DFT results

| compound | space group | system | theory | remark | result | experimental value |
|---|---|---|---|---|---|---|
| indium scandium oxide (InScO₃) | R3c | (112̄0) slab, 10.8 Å slab | DFT (PBEsol) | - | calculated lowest direct bandgap 2.110 eV | - |
| zirconium titanium nitride (ZrTi₄N₅) | I4/m | vanadium-on-Ti substitution, 1 of 16 replaced | r2SCAN meta-GGA | - | near-Fermi-level density of states (DOS, window half-width ≈ 0.4 eV) 0.420 states/eV per atom | - |
| iridium platinum nickel silicide (Ir₂PtNiSi₄) | Pm | neutral missing Ir atom (VIr) (site 2 of 2), 32-atom cell, μ_i = μ_i(pure element) | MACE-MPA-0 (machine-learned potential) | - | formation energy E_f 2.1 eV | - |
| MoGeSi | I4mm | neutral interstitial C atom (Cᵢ), 27-atom host supercell | PW91 | - | near-Fermi-level density of states (DOS, window half-width ≈ 0.4 eV) 0.241 states/eV per atom | - |
| 1T-SnSe₂ | P3̄m1 | - | PBE+D3(BJ) | - | lattice parameter a 3.840 Å; lattice parameter c 6.007 Å; theoretical density 5.989 g cm⁻³; average nearest-neighbour interatomic distance 2.730 Å; mean nearest-neighbour (NN) distance of tin for a coordination number of 6 2.730 Å | a = 3.81, c = 6.14 Å (single crystal), density 6.01 g/cm³ (trigonal) |
| zirconium titanium silicide (ZrTiSi₂) | Pmn2₁ | (010) slab, 20.3 Å slab | DFT (PBE) | - | work function φ 2.6 eV | - |
| CuAlSiSe4 | C2 | Mg substituting for Cu, 1 in 6 | DFT (PBE) | doubtful | near-Fermi-level density of states (DOS, window half-width ≈ 0.4 eV) 0.263 states/eV per atom | - |
| gamma′-Fe₄N | Pm3̄m | - | AM05 | - | near-Fermi-level density of states (DOS, window half-width ≈ 0.4 eV) 0.988 states/eV per atom; near-E_F spin polarization -48.38 %; largest local spin magnetic moment μ_spin 2.732 μB | ordered moment 2 μB (perovskite type, for Fe, Fe(f) site) |